Q: What does revPBE+D3 give for ordered Al0.75Ga0.25P (P-43m, no. 215) (remark: doubtful: it includes the strain energy of another functional's geometry)?
A: The AlP–GaP mixing energy (F-43m endmembers as reference) is 1.271 meV atom⁻¹.